Simulation summary

At the LDA on r2SCAN+rVV10 geometries level, a shorted MIM capacitor with a wurtzite AlN(0001) layer and SrNbO3(001) electrodes (SrO termination) (film thickness 8 cation planes, cubic perovskite SrNbO3 electrodes strained to the film, sharp interfaces, single domain) (remark: the same calculation in HSE06 missed its lab check; the electrode is strained by up to 5.7%; an electrode reconstructed; sensitive to spin) shows an electron barrier Φe at the interface with negative bound polarization charge of 3.45 eV, an electron Schottky barrier height with polarization pointing toward the interface of 0.52 eV, a hole SBH at the interface on the tail side of the polarization vector of 0.77 eV and a Schottky barrier for holes ΦBp (P toward the contact) of 3.69 eV.

According to PBEsol in Quantum ESPRESSO on r2SCAN+rVV10 geometries, a short-circuited TiN(111)/Al0.67Sc0.33N(0001)/TiN(111) capacitor with a wurtzite film and Ti-terminated electrodes (idealized single-domain stack with sharp interfaces, film of 8 cation planes with minority cations ordered in zigzag chains, its in-plane lattice imposed on TiN (NaCl prototype)) (remark: the same calculation in HSE06 missed its lab check; the electrode is strained by up to 5.6%) has an electron barrier Φe at the interface with negative bound polarization charge of 0.57 eV, an electron Schottky barrier height with polarization pointing toward the interface of 1.52 eV, a hole SBH at the interface on the tail side of the polarization vector of 2.36 eV and a Schottky barrier for holes ΦBp (P toward the contact) of 1.41 eV.

At the PBEsol with a finer k-mesh on r2SCAN+rVV10 geometries level, an orthorhombic (Pca2_1) HfO2(111) ferroelectric capacitor with Ru(0001) electrodes at zero bias (film thickness: 6 cation planes, electrodes: hcp Ru strained to the film, interfaces: abrupt, single domain, P reference: cubic fluorite) (remark: the same calculation in HSE06 missed its lab check) shows an electron barrier Φe at the interface with negative bound polarization charge of 1.83 eV, an electron Schottky barrier height with polarization pointing toward the interface of 2.01 eV, a hole SBH at the interface on the tail side of the polarization vector of 2.53 eV and a Schottky barrier for holes ΦBp (P toward the contact) of 2.35 eV.

At the RPBE on r2SCAN+rVV10 geometries level, a parallel-plate capacitor of wurtzite-type Al0.67Sc0.33N(0001) with both Pt(111) plates grounded (16 cation layers thick, ordered alloy with minority cations in zigzag chains, fcc Pt strained to match the film, abrupt interfaces, single domain) (remark: the same calculation in HSE06 missed its lab check) shows an electron barrier Φe at the interface with negative bound polarization charge of 1.65 eV, an electron Schottky barrier height with polarization pointing toward the interface of 1.96 eV, a hole SBH at the interface on the tail side of the polarization vector of 1.32 eV and a Schottky barrier for holes ΦBp (P toward the contact) of 1.01 eV.

According to RPBE on r2SCAN+rVV10 geometries, the short-circuited Ti/wz-GaN/Ti heterostructure with all layers (0001)-oriented (8 cation planes thick, hcp Ti strained to fit the film, single domain) (remark: the same calculation in HSE06 missed its lab check; an electrode reconstructed; an interface reacted; carriers spilled into the film in r2SCAN+rVV10, so barriers and fields reflect a pinned band edge, not the interface; in GaN, electron barriers came out too high and hole barriers too low) has an electron barrier Φe at the interface with negative bound polarization charge of -0.14 eV, an electron Schottky barrier height with polarization pointing toward the interface of 1.06 eV, a hole SBH at the interface on the tail side of the polarization vector of 2.12 eV and a Schottky barrier for holes ΦBp (P toward the contact) of 0.93 eV.

At the LDA on r2SCAN+rVV10 geometries level, an orthorhombic (Pca2_1) Hf0.5Zr0.5O2(001) ferroelectric capacitor with W(110) electrodes at zero bias (ordered-alloy slab of 8 cation planes, bcc W strained to fit the slab, abrupt single-domain approximation, all terminating cations at the upper interface exchanged for Al with 1/2 O taken out there for each, downward polarization with respect to cubic fluorite) (remark: the same calculation in HSE06 missed its lab check) shows an electron barrier Φe at the interface with negative bound polarization charge of 2.02 eV, an electron Schottky barrier height with polarization pointing toward the interface of 1.64 eV, a hole SBH at the interface on the tail side of the polarization vector of 2.00 eV and a Schottky barrier for holes ΦBp (P toward the contact) of 2.38 eV.

At the RPBE on r2SCAN+rVV10 geometries level, tetragonal (P4mm) KNbO3(001) sandwiched between short-circuited Pd(001) electrodes (16 cation planes thick, ending in NbO2 below and KO above, fcc Pd strained to fit the film, abrupt single-domain model, polarized toward the top interface) (remark: the same calculation in HSE06 missed its lab check; carriers spilled into the film in r2SCAN+rVV10, so barriers and fields reflect a pinned band edge, not the interface) shows an electron barrier Φe at the interface with negative bound polarization charge of -0.11 eV, an electron Schottky barrier height with polarization pointing toward the interface of 0.38 eV, a hole SBH at the interface on the tail side of the polarization vector of 1.76 eV and a Schottky barrier for holes ΦBp (P toward the contact) of 1.27 eV.

At the PBEsol with a finer k-mesh on r2SCAN+rVV10 geometries level, a shorted capacitor of wurtzite Al0.75Sc0.25N (0001) between Ti-ended TiB2(0001) electrodes (8 cation planes thick, ordered alloy with zigzag chains of the rarer cation, AlB2-type TiB2 strained to fit the film, abrupt single-domain model) (remark: the same calculation in HSE06 missed its lab check; the electrode is strained by up to 6.8%) shows an electron barrier Φe at the interface with negative bound polarization charge of 1.00 eV, an electron Schottky barrier height with polarization pointing toward the interface of 1.37 eV, a hole SBH at the interface on the tail side of the polarization vector of 2.65 eV and a Schottky barrier for holes ΦBp (P toward the contact) of 2.28 eV.

At the r2SCAN+rVV10 level, a short-circuited SrRuO3/PbTiO3/SrRuO3 (001) capacitor with a tetragonal P4mm film and SrO-terminated electrodes (17 cation planes thick, ending in TiO2, cubic perovskite SrRuO3 strained to fit the film, abrupt single-domain model, with Sn in place of all the outermost cations at its top interface, polarized away from the top interface) (remark: the same calculation in HSE06 missed its lab check; sensitive to spin; carriers spilled into the film in r2SCAN+rVV10, so barriers and fields reflect a pinned band edge, not the interface) shows an electron barrier Φe at the interface with negative bound polarization charge of 1.27 eV, an electron Schottky barrier height with polarization pointing toward the interface of -0.23 eV, a hole SBH at the interface on the tail side of the polarization vector of 0.68 eV and a Schottky barrier for holes ΦBp (P toward the contact) of 2.18 eV.

According to PBEsol with a finer k-mesh on r2SCAN+rVV10 geometries, a short-circuited CoAl(001)/AlN(0001)/CoAl(001) capacitor with a wurtzite film and Co-terminated electrodes (8-cation-plane slab, CoAl in the CsCl structure epitaxially strained to the slab, atomically abrupt contacts, no domain walls) (remark: the same calculation in HSE06 missed its lab check) has an electron barrier Φe at the interface with negative bound polarization charge of 2.66 eV, an electron Schottky barrier height with polarization pointing toward the interface of 2.12 eV, a hole SBH at the interface on the tail side of the polarization vector of 1.54 eV and a Schottky barrier for holes ΦBp (P toward the contact) of 2.09 eV.

According to r2SCAN+rVV10, a short-circuited SrRuO3/BaTiO3/SrRuO3 (001) capacitor with a tetragonal P4mm film and SrO-terminated electrodes (thickness 17 cation planes, terminated by TiO2, in-plane biaxial strain -3%, SrRuO3 in the cubic perovskite structure strained to match the ferroelectric, abrupt junctions, single-domain state) (remark: the same calculation in HSE06 missed its lab check; sensitive to spin; carriers spilled into the film in r2SCAN+rVV10, so barriers and fields reflect a pinned band edge, not the interface) has an electron barrier Φe at the interface with negative bound polarization charge of 1.45 eV, an electron Schottky barrier height with polarization pointing toward the interface of -0.02 eV, a hole SBH at the interface on the tail side of the polarization vector of 0.85 eV and a Schottky barrier for holes ΦBp (P toward the contact) of 2.31 eV.

According to r2SCAN+rVV10, the short-circuited MoN/wz-AlN/MoN heterostructure (Mo-terminated electrodes, all layers (0001)-oriented) (8-cation-plane slab, MoN in the NiAs structure epitaxially strained to the slab, atomically abrupt contacts, no domain walls) (remark: the same calculation in HSE06 missed its lab check) has an electron barrier Φe at the interface with negative bound polarization charge of 2.46 eV, an electron Schottky barrier height with polarization pointing toward the interface of 3.11 eV, a hole SBH at the interface on the tail side of the polarization vector of 2.48 eV and a Schottky barrier for holes ΦBp (P toward the contact) of 1.83 eV.